Computed values

- CaPt4Ga2 (space group P42/mnm): r2SCAN meta-GGA Vzz(Pt) -13.8 ×10²¹ V/m², Pt quadrupolar asymmetry parameter ηQ 0.43
- ordered Hg0.5Cd0.5S (space group R3m, no. 160): r2SCAN+rVV10 Vzz(Hg) -0.59 ×10²¹ V/m², Hg quadrupolar asymmetry parameter ηQ 0.00, magnitude of the Hg quadrupole coupling constant 5.55 MHz, highest zero-field quadrupole resonance frequency of the Hg nuclei 2.77 MHz
- Sr2AuAl3 (space group Fmmm, no. 69): r2SCAN meta-GGA Vzz(Au) 46.0 ×10²¹ V/m², Au quadrupolar asymmetry parameter ηQ 0.04, magnitude of the Au quadrupole coupling constant 608 MHz, highest zero-field quadrupole resonance frequency of the Au nuclei 304 MHz
- Li4Au2CdAl (space group P-4m2, no. 115): r2SCAN meta-GGA Vzz(Au) 6.81 ×10²¹ V/m², Au quadrupolar asymmetry parameter ηQ 0.70, magnitude of the Au quadrupole coupling constant 90.1 MHz, highest zero-field quadrupole resonance frequency of the Au nuclei 48.6 MHz
- Hg1201 (space group P4/mmm, no. 123): r2SCAN+U Vzz(Hg) -78.9 ×10²¹ V/m², Hg quadrupolar asymmetry parameter ηQ 0.00, magnitude of the Hg quadrupole coupling constant 739 MHz, highest zero-field quadrupole resonance frequency of the Hg nuclei 369 MHz
- Mg3Au2Al7 (space group R-3m, no. 166): r2SCAN meta-GGA Vzz(Au) -18.0 ×10²¹ V/m², Au quadrupolar asymmetry parameter ηQ 0.00, magnitude of the Au quadrupole coupling constant 239 MHz, highest zero-field quadrupole resonance frequency of the Au nuclei 119 MHz
- SrPdAu2 (space group R-3m): r2SCAN meta-GGA Vzz(Au) -23.9 ×10²¹ V/m², Au quadrupolar asymmetry parameter ηQ 0.74, magnitude of the Au quadrupole coupling constant 317 MHz, highest zero-field quadrupole resonance frequency of the Au nuclei 172 MHz
- CaMgAuAl (space group C2/m, no. 12): r2SCAN meta-GGA Vzz(Au) 14.3 ×10²¹ V/m², Au quadrupolar asymmetry parameter ηQ 0.65, magnitude of the Au quadrupole coupling constant 190 MHz, highest zero-field quadrupole resonance frequency of the Au nuclei 101 MHz